According to PBEsol, Sc$_3$Ir$_2$Zn(110) surface (space group P4/mmm, tetragonal) (4.5 Å slab) (remark: doubtful) has a DOS within ~0.2 eV of E$_F$ of 0.562 states/eV per atom. At the r²SCAN level, the (100) surface of CaCu2P2 (space group P4/nmm) (6.0 Å film) shows a DOS within ~0.2 eV of E$_F$ of 0.475 states/eV per atom. According to HSE06, Ti$_2$CrCo(110) surface (space group P4/mmm, tetragonal) (4.2 Å slab) has a DOS within ~0.2 eV of E$_F$ of 0.614 states/eV per atom. According to r2SCAN+rVV10, the (010) surface of ScHf2NiCu2Al3 (space group Amm2) (11.1 Å film) has a DOS within ~0.2 eV of E$_F$ of 0.637 states/eV per atom. According to PBEsol, the (0001) face of europium oxide fluoride (EuOF) (space group R-3m, rhombohedral) (6.4 Å slab) has a DOS within ~0.2 eV of E$_F$ of 2.196 states/eV per atom, a spin polarisation in the vicinity of the Fermi level of 100 % and a highest spin moment of any atom of 6.060 Bohr magnetons. At the AM05 level, Ag$_4$Zn$_5$Al(110) surface (space group P4/mmm, tetragonal) (7.9 Å slab) shows a DOS within ~0.2 eV of E$_F$ of 0.317 states/eV per atom. According to r²SCAN, the (010) face of indium monobismuthide (InBi) (space group Pmmn, orthorhombic) (14.1 Å slab) (remark: doubtful) has a DOS within ~0.2 eV of E$_F$ of 0.497 states/eV per atom. At the LDA level, FeZn$_2$(110) surface (space group I4/mmm, tetragonal) (9.1 Å slab) shows a DOS within ~0.2 eV of E$_F$ of 0.587 states/eV per atom and a highest spin moment of any atom of 2.628 Bohr magnetons.